formula & space group & method & theoretical VBM–CBM gap [eV] & lab value \\
\hline
tetragonal HfPd$_{2}$In & P4/mmm, tetragonal & MS-B86bl & 0.0 & HfPd2In (Heusler, Fm-3m): band gap = 0 eV (a metal, no gap) \\